At the r2SCAN+rVV10 level, a surface Si atom (bonded to 3 Ge, and to N of the adsorbate; level with the adsorbate-free surface's top heavy atom) beside reacted NH (turned into NH2 (with H from the slab, on Si)) on Si0.5Ge0.5(100)-(2×1), with one H on each dimer atom (coverage 0.82 per nm²) (remark: one random arrangement of the alloy; other products may be lower) shows a shortest Si–Ge bond length of 2.38 angstrom, a maximum Si–Ge bond length of 2.47 angstrom and a Si–N bond length to the adsorbate of 1.72 angstrom.